DFT results

[HSE06@PBE] Cl6Cs2Pb (Fm-3m), in the Cs2PtCl6 lattice: calculated lowest direct bandgap = 2.443 eV
[GW (G0W0@PBE)] RbS2Y (R-3m): calculated lowest direct bandgap = 4.392 eV